r2SCAN run on Ti3N2 (C2/m, #12) finished: magnetic moment = 0.0 μB per atom